Computed values

PBEsol run on Sn4GeS5Se5, free-standing 2D crystal (remark: doubtful) finished: electron affinity (EA) = 5.62 eV
PET-OMat-S (machine-learned potential) run on Ga3SiCP3 (space group Pm) finished: isotropic shear modulus μ (Hill approximation) = 61.48 GPa, VRH Young's modulus = 151.1 GPa, frequency of the highest optical mode at Γ in the computed cell = 567.0 cm^-1, ν (Hill average) = 0.229, empirically estimated Vickers hardness = 9.283 GPa, longitudinal acoustic velocity (polycrystalline average) = 6.598 km/s
r²SCAN+rVV10 run on HfZrGa2 (space group #119), (100) surface plane, 9.6 Å thin film finished: density of electronic states g(E) within roughly 0.2 eV on either side of the Fermi level = 0.746 states/eV per atom
rMS-RPBEl run on Y8Ge3TeSe4 (space group R-3m) finished: density of electronic states g(E) within roughly 0.4 eV on either side of the Fermi level = 0.250 states/eV per atom
PBEsol run on Ca2Au6Sb, film, in (10-10) orientation,, roughly 11 angstroms thick, using the ordered phase's crystallographic axes, outermost gold atoms replaced by silver finished: work function = 3.53 eV
MACE-MPA-0 (machine-learned potential) run on MoReS4, neutral molybdenum antisite on the rhenium site (site 2 of 2) in a sheet, 36-atom host supercell, chemical potentials taken from the elemental phases finished: ΔEf = -1.16 eV
r²SCAN+rVV10 run on Hf2CoGe2 (space group #127) finished: density of electronic states g(E) within roughly 0.2 eV on either side of the Fermi level = 0.467 states/eV per atom
r2SCAN run on BaLaCuS3 (space group #63) finished: E_f = -2.00 eV per atom
LDA run on MoNiCu2 (space group #99), (110) surface plane, 7.3 Å thin film finished: work function = 4.74 eV
HISS run on Ca3MnN3 (space group #63) finished: computed widest gap in the density of states around EF = 2.133 eV, computed electronic gap between occupied and empty levels = 2.133 eV, largest atomic spin magnetic moment = 1.875 μ_B
SevenNet-0 (machine-learned potential) run on TcPtO4 (space group #14) finished: Debye temperature from elastic constants = 362.4 K
mTASK run on Rb2HOCl (space group #11), (010) surface plane, 8.8 Å thin film (remark: doubtful: the result may have an error that comes from the set-up or the analysis) finished: computed energy gap = 4.97 eV
r2SCAN run on RbKAuP (space group #40), neutral rubidium antisite on the gold site, calculated in a cell of 32 atoms finished: average outward movement of the atoms coordinating the defect site = 0.330 Å, greatest distance moved by any host atom = 0.418 Å
r2SCAN run on TaNb2Mn3 (space group #123) finished: cell parameter a = 3.049 Å, lattice parameter c = 9.152 Å, mass per unit volume = 10.37 g/cm^3, average nearest-neighbor distance ⟨dNN⟩ = 2.640 Å, smallest interatomic separation = 2.638 Å
r2SCAN run on CrPS3Te, Zn substituting for Cr in a sheet, 1 in 6 finished: ionization potential = 5.99 eV
PBEsol run on La2CoAg (space group #11), (010) surface plane, 8.9 Å thin film finished: work function = 2.74 eV